{"compound": "3C-silicon carbide", "system": "Li on the C site, q = +3, Li displaced from the lattice site on relaxation, similar to a vacancy–interstitial complex", "method": "HSE06 (partly with r2SCAN force constants) + T-matrix", "remark": "not checked against measurements; the defect's scattering is probably a little low; a charged defect's resonance can depend on the cell's size; from a small supercell, whose images affect the defect strongly", "lowest phonon scattering resonance frequency (sharp or broad) from phase-shift analysis [THz]": 5.5}
{"compound": "monoclinic gallium oxide", "system": "Fe interstitial defect, q = +1, spin state 2S = 3", "method": "r2SCAN + T-matrix", "remark": "not checked against measurements; the defect's scattering is probably a little low; a charged defect's resonance can depend on the cell's size; leaves out scattering by the defect's spin or reorientation; rough, as an atom is too loosely held to be harmonic", "lowest phonon scattering resonance frequency (sharp or broad) from phase-shift analysis [THz]": 1.2}
{"compound": "baddeleyite-type hafnium oxide", "system": "Al on the Hf site, charge state -1", "method": "r2SCAN + T-matrix", "remark": "not checked against measurements; the defect's scattering is probably a little low; a charged defect's resonance can depend on the cell's size; the host's anharmonic force constants fit less well than usual", "lowest phonon scattering resonance frequency (sharp or broad) from phase-shift analysis [THz]": 4.5}
{"compound": "wurtzite AlN", "space_group": "P63mc", "system": "P on N's site, charge +1, 1 unpaired electron", "method": "PBEsol (partly with r2SCAN force constants) + T-matrix", "remark": "not checked against measurements; the defect's scattering is probably a little low; a charged defect's resonance can depend on the cell's size; leaves out scattering by the defect's spin or reorientation; sensitive to a small gap between the defect's levels", "lowest phonon scattering resonance frequency (sharp or broad) from phase-shift analysis [THz]": 3.6}
{"compound": "zinc-blende boron nitride", "system": "Cr on the B site, q = +1, spin state 2S = 2", "method": "HSE06 (partly with r2SCAN force constants) + T-matrix", "remark": "not checked against measurements; the defect's scattering is probably a little low; a charged defect's resonance can depend on the cell's size; leaves out scattering by the defect's spin or reorientation; from a small supercell, whose images affect the defect strongly", "lowest phonon scattering resonance frequency (sharp or broad) from phase-shift analysis [THz]": 7.1}
{"compound": "wurtzite gallium nitride", "system": "Ni on the Ga site, q = -1, spin state 2S = 2", "method": "PBEsol (partly with r2SCAN force constants) + T-matrix", "remark": "not checked against measurements; the defect's scattering is probably a little low; a charged defect's resonance can depend on the cell's size; leaves out scattering by the defect's spin or reorientation; from a small supercell, whose images affect the defect strongly; sensitive to a small gap between the defect's levels", "lowest phonon scattering resonance frequency (sharp or broad) from phase-shift analysis [THz]": 3.3}